Crystal & Space group & Functional & HSE06 adsorption energy of CO [eV] \\
\hline
(1-12) BaSrPrNbO$_6$ surface & P-1 & the study of adsorption in HSE06 (starting from r2SCAN's structures) & -1.29 \\